Computed values

| Crystal | Space group | Case | Functional | Remark | Result |
|---|---|---|---|---|---|
| K<sub>2</sub>MnHgCl<sub>6</sub> (110) | P-1 | 7.2 Å thin film | PBEsol+DMFT | not the ground state | largest persistent d-electron local moment in the paramagnet 4.853 μB; largest equal-time local magnetic moment of any d shell 4.867 μB |
| Bi<sub>2</sub>O<sub>2</sub>Se | I4/mmm | Fe at the Bi position, 1 out of 10 | PBEsol+DMFT | - | largest persistent d-electron local moment in the paramagnet 4.750 μB; largest equal-time local magnetic moment of any d shell 4.774 μB |
| MnRhAsO | P4/nmm | neutral N interstitial, simulation box of 32 atoms | PBEsol+DMFT | - | largest persistent d-electron local moment in the paramagnet 4.674 μB; largest equal-time local magnetic moment of any d shell 4.707 μB |
| NbFeSe<sub>2</sub> | P2<sub>1</sub>/c | isolated sheet, thickness 1 layer | PBEsol+DMFT | - | largest persistent d-electron local moment in the paramagnet 1.667 μB; largest equal-time local magnetic moment of any d shell 2.292 μB |
| RuRh<sub>2</sub>Pd | P4/mmm | - | PBEsol+DMFT | - | largest persistent d-electron local moment in the paramagnet 0.152 μB; largest equal-time local magnetic moment of any d shell 1.635 μB; QP mass enhancement 1.212 |
| TaW<sub>2</sub>Mo<sub>2</sub> (0001) | R-3m | 13.7 Å thin film | PBEsol+DMFT | - | largest persistent d-electron local moment in the paramagnet 0.110 μB; largest equal-time local magnetic moment of any d shell 1.788 μB; QP mass enhancement 1.050 |
| Ti2Sn | P63/mmc | - | PBEsol+DMFT | - | largest persistent d-electron local moment in the paramagnet 0.213 μB; largest equal-time local magnetic moment of any d shell 1.695 μB |
| IrCoGa2 | P4/mmm | Al substituting for Co, 1 in 8 | PBEsol+DMFT | - | largest persistent d-electron local moment in the paramagnet 0.325 μB; largest equal-time local magnetic moment of any d shell 1.389 μB |
| Fe<sub>5</sub>Ga | C2/m | - | PBEsol+DMFT | - | largest persistent d-electron local moment in the paramagnet 1.972 μB; largest equal-time local magnetic moment of any d shell 2.428 μB |
| L12 TaCo<sub>3</sub> | Pm-3m | - | PBEsol+DMFT | - | largest persistent d-electron local moment in the paramagnet 0.217 μB; largest equal-time local magnetic moment of any d shell 1.439 μB |
| Mn5NiS8 | I-4m2 | Zn substituting for Mn (4-fold site), 1 in 10 | PBEsol+DMFT | - | largest persistent d-electron local moment in the paramagnet 3.650 μB; largest equal-time local magnetic moment of any d shell 3.817 μB |
| Zr<sub>4</sub>VC<sub>2</sub>N<sub>3</sub> | Imm2 | neutral missing Zr atom (site 3 of 4), simulation box of 30 atoms | PBEsol+DMFT | - | largest persistent d-electron local moment in the paramagnet 0.315 μB; largest equal-time local magnetic moment of any d shell 1.806 μB |
| Hf<sub>6</sub>CoGa<sub>2</sub> | P-62m | - | PBEsol+DMFT | - | largest persistent d-electron local moment in the paramagnet 0.083 μB; largest equal-time local magnetic moment of any d shell 1.434 μB |
| B2 PdIn | - | Fe at the Pd position, 1 out of 16 | PBEsol+DMFT | - | largest persistent d-electron local moment in the paramagnet 2.165 μB; largest equal-time local magnetic moment of any d shell 2.442 μB |
| TiZrCN | R3m | - | PBEsol+DMFT | - | largest persistent d-electron local moment in the paramagnet 0.070 μB; largest equal-time local magnetic moment of any d shell 1.472 μB |
| layered perovskite Sr2RuO4 | I4/mmm | - | PBEsol+DMFT | - | largest persistent d-electron local moment in the paramagnet 0.847 μB; largest equal-time local magnetic moment of any d shell 1.735 μB |